Computed values

We ran r2SCAN on Ge-doped cubic BN (F-43m) with 3.12% of the N sites substituted (2.7×10²¹ cm⁻³) (periodic doping, neutral charge state, lattice vectors held at pristine r2SCAN values, 3m symmetry at the dopant) (remark: not checked against measurements; another form is close in energy, and other methods may prefer it) and found that its interatomic distance from Ge averaged over its first nearest neighbors (1NN) is 1.834 Å, its shortest nearest-neighbour bond length at the germanium atom is 1.809 Å, its longest Ge nearest-neighbor bond length is 1.908 Å, its off-site displacement of the germanium atom is 0.05 Å, its net magnetic moment per dopant is 1 μ_B and its average first-shell distance around the replaced atom in the undoped lattice is 1.563 Å.